First-principles data

With GGA-PBEsol, we obtain for Cs₂PtC₆N₆ (space group P3̄1m, no. 162) a density of 2.659 g/cm³, a mean distance to the nearest neighbour of 1.490 Å, a lattice constant a of 8.111 Å, a lattice constant c of 6.762 Å and a mean distance from the Cs site to its 6 nearest neighbours of 3.170 Å. With r²SCAN, we obtain for Nb10Ga7 (space group P-31m) a density of 8.211 g/cm³, a mean distance to the nearest neighbour of 2.650 Å, a lattice constant a of 7.822 Å, a lattice constant c of 5.409 Å and a mean distance from the Ga site to its first shell of neighbours of 2.868 Å. With r²SCAN, we obtain for Y₂Ru₂O₇ (space group Fd3̄m, no. 227) (ε_[001] = -1.5%, uniaxial) a density of 6.264 g/cm³, a mean distance to the nearest neighbour of 2.053 Å, a shortest distance from Y to its first shell of neighbours of 2.196 Å, a longest distance from Y to its first shell of neighbours of 2.439 Å and a mean transverse strain of 0.454 %. With r²SCAN, we obtain for SrLi₂Cu (space group Cmcm, no. 63) a density of 2.807 g/cm³, a mean distance to the nearest neighbour of 2.829 Å, a lattice constant a of 4.284 Å, a lattice constant b of 11.13 Å, a lattice constant c of 8.196 Å and a mean distance from the Cu site to its 6 nearest neighbours of 2.728 Å. With rev-vdW-DF2, we obtain for MoMnSe4 (space group C2/m) a density of 6.387 g/cm³, a mean distance to the nearest neighbour of 2.476 Å, a lattice constant a of 13.54 Å, a lattice constant b of 3.376 Å, a lattice constant c of 5.873 Å and a β of the conventional cell of 115.3 °. With r2SCAN+rVV10, we obtain for NbWS5 (space group P21/m) a density of 5.396 g/cm³, a mean distance to the nearest neighbour of 2.333 Å, a lattice constant a of 9.015 Å, a lattice constant b of 3.306 Å, a lattice constant c of 9.807 Å and a β of the conventional cell of 113.0 °. With r²SCAN, we obtain for W₂Co (space group Cmcm, no. 63) a density of 16.81 g/cm³, a mean distance to the nearest neighbour of 2.613 Å, a lattice constant a of 3.815 Å, a lattice constant b of 11.74 Å, a lattice constant c of 3.763 Å and a mean distance from the Co site to its 8 nearest neighbours of 2.635 Å. Calculations on WMoIr₂Ru₄ (space group Amm2, no. 38) with GGA-PBEsol yield a density of 15.91 g/cm³, a mean distance to the nearest neighbour of 2.673 Å, a lattice constant a of 4.339 Å, a lattice constant b of 5.440 Å, a lattice constant c of 9.450 Å and a mean distance from the Ru site to its 12 nearest neighbours of 2.700 Å. With r²SCAN, we obtain for Si₃GeC₄ (space group Cm, no. 8) (Cm ordering, 33% unlike pairs) a density of 3.971 g/cm³, a mean distance to the nearest neighbour of 1.892 Å, a lattice constant a of 21.10 Å, a lattice constant b of 3.115 Å, a lattice constant c of 5.394 Å and a β of the conventional cell of 104.8 °. Calculations on V₂SSe₃ (space group Pmm2, no. 25) with rVV10 yield a density of 5.064 g/cm³, a mean distance to the nearest neighbour of 2.475 Å, a lattice constant a of 3.335 Å, a lattice constant b of 12.62 Å, a lattice constant c of 5.777 Å and a mean distance from the V site to its 6 nearest neighbours of 2.490 Å. Calculations on B1 ZnO with GGA-PBEsol yield a density of 6.963 g/cm³, a mean distance to the nearest neighbour of 2.133 Å, a lattice constant a of 4.266 Å and a mean distance from the Zn site to its 6 nearest neighbours of 2.133 Å. Experimentally, it has a density of 6.91 g/cm³ (rock salt) and a = 4.28 Å (NaCl type). Calculations on MoTiS₂Te₂ (space group P6̄m2, no. 187) with rev-vdW-DF2 yield a density of 5.923 g/cm³, a mean distance to the nearest neighbour of 2.594 Å, a lattice constant a of 3.435 Å, a lattice constant c of 12.70 Å and a mean distance from the Ti site to its 6 nearest neighbours of 2.471 Å. Calculations on sphalerite ZnSe (initial symmetry R3m) with r²SCAN yield a density of 5.272 g/cm³, a mean distance to the nearest neighbour of 2.453 Å, a lattice constant a of 5.666 Å and a shortest distance from Zn to another atom of 2.453 Å. In experiments on it, the density is 5.27 g/cm³ (zincblende) and a = 5.668 Å (300 K). With GGA-PBEsol, we obtain for Sn₄Zr₄CN (space group C2/m, no. 12) a density of 7.589 g/cm³, a mean distance to the nearest neighbour of 2.652 Å, a lattice constant a of 21.39 Å, a lattice constant b of 3.265 Å, a lattice constant c of 5.618 Å and a β of the conventional cell of 105.0 °. Calculations on SrCuSe₂ (space group Cmcm, no. 63) with r²SCAN yield a density of 4.878 g/cm³, a mean distance to the nearest neighbour of 2.542 Å, a lattice constant a of 4.300 Å, a lattice constant b of 20.36 Å, a lattice constant c of 4.806 Å and a mean distance from the Se site to its first shell of neighbours of 2.390 Å. Calculations on CsNaBr₂ (space group P4/nmm, no. 129) with GGA-PBEsol yield a density of 3.492 g/cm³, a mean distance to the nearest neighbour of 2.966 Å, a lattice constant a of 5.371 Å, a lattice constant c of 10.41 Å and a mean distance from the Na site to its 5 nearest neighbours of 2.826 Å. With r²SCAN, we obtain for Ti3AlTe6 (space group R-3) a density of 6.056 g/cm³, a mean distance to the nearest neighbour of 2.793 Å, a lattice constant a of 6.783 Å, a lattice constant c of 19.33 Å and a mean distance from the Al site to its 6 nearest neighbours of 2.807 Å. Calculations on Fe₂Ni₉Sn (space group P4/mmm, no. 123) with GGA-PBEsol yield a density of 9.353 g/cm³, a mean distance to the nearest neighbour of 2.460 Å, a lattice constant a of 3.567 Å, a lattice constant c of 10.58 Å and a mean distance from the Sn site to its 12 nearest neighbours of 2.590 Å. With GGA-PBEsol, we obtain for bcc In a density of 7.414 g/cm³, a mean distance to the nearest neighbour of 3.221 Å, a lattice constant a of 3.719 Å and a mean distance from the In site to its 8 nearest neighbours of 3.221 Å. Measurements on In (A6, I4/mmm) find a density of 7.31 g/cm³ (298 K). Calculations on CSe₂ (space group R3̄c, no. 167) with HSE06+D3 yield a density of 2.747 g/cm³, a mean distance to the nearest neighbour of 1.687 Å, a lattice constant a of 13.07 Å, a lattice constant c of 16.67 Å and a mean distance from the Se site to its first shell of neighbours of 1.687 Å. With r²SCAN, we obtain for Li3Cu7 (space group C2/m) a density of 6.586 g/cm³, a mean distance to the nearest neighbour of 2.511 Å, a lattice constant a of 12.94 Å, a lattice constant b of 3.616 Å, a lattice constant c of 5.084 Å and a β of the conventional cell of 99.07 °. With r²SCAN, we obtain for Hf₃Nb₂C₄ (space group C2/m, no. 12) a density of 10.74 g/cm³, a mean distance to the nearest neighbour of 2.214 Å, a lattice constant a of 10.81 Å, a lattice constant b of 3.250 Å, a lattice constant c of 7.939 Å and a β of the conventional cell of 121.5 °. With r²SCAN, we obtain for Cu2PtNiAl4 (space group Imma) a density of 7.791 g/cm³, a mean distance to the nearest neighbour of 2.523 Å, a lattice constant a of 5.995 Å, a lattice constant b of 8.331 Å and a lattice constant c of 8.344 Å. Calculations on ScCu5 (space group F-43m) with r²SCAN yield a density of 7.612 g/cm³, a mean distance to the nearest neighbour of 2.539 Å, a lattice constant a of 6.815 Å and a mean distance from the Sc site to its 16 nearest neighbours of 2.858 Å.